Within r2SCAN+rVV10, the reaction Si-C + CH3OH → Si-OCH3 + H-C of one molecule with one Si-C bond in hydrogen-free silicon oxycarbide glass with 9 atomic percent carbon (simulated as Si42C10O64) (at one 1.95 Å bond picked as typical, with the attacked Si bonded to 2 O and 2 C, and the leaving C to 4 Si at angles of 96°, 103° and 127° to the bond) (remark: barely checked against measurements; the glass is a bond-switching model; probably about 0.2 eV too low, to judge by coupled cluster on molecules) is found to have a ΔE‡ (relative to the separated gas molecule and glass) of 1.80 eV and an energy barrier relative to the most stable pre-reaction complex at the bond of 2.46 eV.
Within r2SCAN+rVV10, the reaction Si-O + CH3OH → Si-OCH3 + H-O of one molecule with one Si-O bond in Si30C10O55H30 model of organosilicate glass (SiCOH) with a methyl-to-silicon ratio of 1:3 (lowest found in a search over such bonds) (remark: barely checked against measurements; the glass is a bond-switching model; probably about 0.2 eV too low, to judge by coupled cluster on molecules) is found to have a ΔE‡ (relative to the separated gas molecule and glass) of 0.25 eV.